First-principles data

HSE06 on r2SCAN geometries run on indium zinc oxide (amorphous, 2 In per 1 Zn), O atom (bonded to 4 In; 3.25 Å from the defect) at interstitial H (charge +1; as a hydroxyl; nearest metals Zn at 2.4 Å, In at 2.6 Å, Zn at 2.8 Å, In at 2.9 Å and In at 2.9 Å) (remark: such values missed their lab check; a learned potential made the glass) finished: quadrupole coupling C_Q of ¹⁷O = -2.07 MHz
HSE06 on r2SCAN geometries run on amorphous In-Ga-Zn oxide (In:Ga:Zn = 1:2:1), O atom (bonded to 2 In and 2 Zn; 3.45 Å from the defect) at interstitial H (charge -1; as H on metal; nearest metals In at 1.7 Å, Ga at 2.5 Å, Ga at 3.1 Å, Ga at 3.1 Å and In at 3.2 Å) (remark: such values missed their lab check; a learned potential made the glass; usually not the lowest form at this charge; the sign means little, as η is near 1) finished: quadrupole coupling C_Q of ¹⁷O = -2.14 MHz
r²SCAN run on amorphous form of Ga2O3, O atom (bonded to 3 Ga at 1.84 to 2.06 Å), defect-free quenched configuration #7 (remark: such values missed their lab check; a learned potential made the glass) finished: quadrupole coupling C_Q of ¹⁷O = 5.11 MHz, field-gradient asymmetry η = 0.84
LAK on r2SCAN geometries run on gallium zinc oxide (amorphous, 5 Ga per 1 Zn), O atom (bonded to 3 Ga and 1 Zn; 2.26 Å from the defect) at an O vacancy holding one H (charge -1; as H on metal; the missing O was bonded to 3 Ga; nearest metals Ga at 1.6 Å, Ga at 1.7 Å, Ga at 2.1 Å, Ga at 3.2 Å and Ga at 3.6 Å) (remark: such values missed their lab check; a learned potential made the glass; metals trap two of the electrons) finished: quadrupole coupling C_Q of ¹⁷O = 4.28 MHz
r²SCAN run on amorphous In-Ga-Zn-O (In:Ga:Zn = 3:2:1), O atom (bonded to 2 In, 1 Ga and 1 Zn at 1.94 to 2.53 Å), defect-free quenched configuration #7 (remark: such values missed their lab check; a learned potential made the glass) finished: quadrupole coupling C_Q of ¹⁷O = 3.22 MHz, field-gradient asymmetry η = 0.49
HSE06 on r2SCAN geometries run on amorphous Ga-Zn oxide (Ga:Zn = 2:1), O atom (bonded to 2 Ga and 1 Zn; 3.26 Å from the defect) at an O vacancy (charge +2; the missing O was bonded to 2 Ga and 1 Zn; nearest metals Ga at 1.9 Å, Ga at 2.0 Å, Zn at 2.0 Å, Zn at 3.2 Å and Ga at 3.3 Å) (remark: such values missed their lab check; a learned potential made the glass; includes a lasting rearrangement of the glass) finished: quadrupole coupling C_Q of ¹⁷O = 4.94 MHz
r²SCAN run on amorphous In-Ga-Zn oxide (In:Ga:Zn = 1:4:1), O atom (bonded to 2 Ga and 1 Zn; to 2 Ga and 2 Zn without the defect; 2.93 Å from the defect) at an O vacancy holding two H (charge 0; as two H on metals; the missing O was bonded to 1 In, 1 Ga and 1 Zn; nearest metals Zn at 2.1 Å, Ga at 2.2 Å, In at 2.6 Å, Ga at 2.8 Å and Zn at 3.1 Å) (remark: such values missed their lab check; a learned potential made the glass) finished: quadrupole coupling C_Q of ¹⁷O = 4.79 MHz, field-gradient asymmetry η = 0.14
r²SCAN run on indium gallium oxide (amorphous, 1 In per 1 Ga), O atom (bonded to 2 In and 1 Ga; 2.98 Å from the defect) at an O vacancy (charge +2; the missing O was bonded to 1 In and 2 Ga; nearest metals Ga at 2.1 Å, In at 2.3 Å, Ga at 2.4 Å, Ga at 3.0 Å and In at 3.5 Å) (remark: such values missed their lab check; a learned potential made the glass) finished: quadrupole coupling C_Q of ¹⁷O = 5.47 MHz, field-gradient asymmetry η = 0.26
r²SCAN run on amorphous In-Ga-Zn-O (In:Ga:Zn = 5:1:3), O atom (bonded to 2 In and 2 Zn; 1.72 Å from the defect) at interstitial H (charge -1; as a hydroxyl; nearest metals In at 2.3 Å, Zn at 2.5 Å, In at 2.5 Å, In at 2.7 Å and Zn at 3.0 Å) (remark: such values missed their lab check; a learned potential made the glass; metals trap two of the electrons, and in HSE06 such forms are almost never as stable as charge +1; includes a lasting rearrangement of the glass) finished: quadrupole coupling C_Q of ¹⁷O = 2.93 MHz, field-gradient asymmetry η = 0.30
r²SCAN run on amorphous In-Ga-Zn oxide (In:Ga:Zn = 10:1:1), O atom (bonded to 4 In; 3.64 Å from the defect) at an O vacancy holding two H (charge +2; as one H on metal and a hydroxyl; the missing O was bonded to 2 In and 1 Ga; nearest metals Ga at 1.8 Å, In at 2.0 Å, In at 2.3 Å, In at 3.2 Å and In at 3.5 Å) (remark: such values missed their lab check; a learned potential made the glass) finished: quadrupole coupling C_Q of ¹⁷O = 1.65 MHz, field-gradient asymmetry η = 0.55
r²SCAN run on gallium zinc oxide (amorphous, 1 Ga per 5 Zn), O atom (bonded to 1 Ga and 3 Zn at 1.85 to 2.09 Å), defect-free quenched configuration #5 (remark: such values missed their lab check; a learned potential made the glass; the sign means little, as η is near 1) finished: quadrupole coupling C_Q of ¹⁷O = 2.79 MHz, field-gradient asymmetry η = 0.97
HSE06 on r2SCAN geometries run on indium gallium oxide (amorphous, 2 In per 1 Ga), O atom (bonded to 4 In; 3.11 Å from the defect) at interstitial H (charge -1; as H on metal; nearest metals In at 1.8 Å, Ga at 2.5 Å, Ga at 2.8 Å, Ga at 2.9 Å and Ga at 3.0 Å) (remark: such values missed their lab check; a learned potential made the glass; usually not the lowest form at this charge; includes a lasting rearrangement of the glass) finished: quadrupole coupling C_Q of ¹⁷O = 1.59 MHz
r²SCAN run on amorphous In-Ga-Zn-O (In:Ga:Zn = 2:1:3), O atom (bonded to 2 Ga and 1 Zn at 1.84 to 1.97 Å), defect-free quenched configuration #5 (remark: such values missed their lab check; a learned potential made the glass) finished: quadrupole coupling C_Q of ¹⁷O = 3.07 MHz, field-gradient asymmetry η = 0.89
HSE06 on r2SCAN geometries run on amorphous In-Ga-Zn-O (In:Ga:Zn = 1:1:4), O atom (bonded to 1 In, 1 Ga and 2 Zn; 3.63 Å from the defect) at interstitial H (charge -1; as a hydroxyl; nearest metals Zn at 2.4 Å, Ga at 2.6 Å, Zn at 2.6 Å, Ga at 2.7 Å and Zn at 2.8 Å) (remark: such values missed their lab check; a learned potential made the glass; the structure isn't a minimum in HSE06; it may ionize in a larger cell; metals trap two of the electrons, and in HSE06 such forms are almost never as stable as charge +1; includes a lasting rearrangement of the glass) finished: quadrupole coupling C_Q of ¹⁷O = 3.12 MHz
HSE06 on r2SCAN geometries run on amorphous In-Ga-Zn-O (In:Ga:Zn = 1:3:6), O atom (bonded to 2 Ga and 1 Zn; to 2 Ga and 2 Zn without the defect; 2.41 Å from the defect) at an O vacancy holding one H (charge -1; as H on metal; the missing O was bonded to 1 Ga and 3 Zn; nearest metals Zn at 1.9 Å, Zn at 2.0 Å, Ga at 2.1 Å, Zn at 2.7 Å and Ga at 2.8 Å) (remark: such values missed their lab check; a learned potential made the glass; metals trap two of the electrons, and in HSE06 such forms are almost never as stable as charge +1) finished: quadrupole coupling C_Q of ¹⁷O = -3.74 MHz
r²SCAN run on gallium zinc oxide (amorphous, 1 Ga per 2 Zn), O atom (bonded to 1 Ga and 3 Zn; to 1 Ga and 2 Zn without the defect; 3.55 Å from the defect) at an O vacancy (charge +2; the missing O was bonded to 1 Ga and 2 Zn; nearest metals Zn at 1.9 Å, Ga at 2.2 Å, Zn at 2.6 Å, Ga at 3.2 Å and Ga at 3.9 Å) (remark: such values missed their lab check; a learned potential made the glass; includes a lasting rearrangement of the glass) finished: quadrupole coupling C_Q of ¹⁷O = 3.13 MHz, field-gradient asymmetry η = 0.78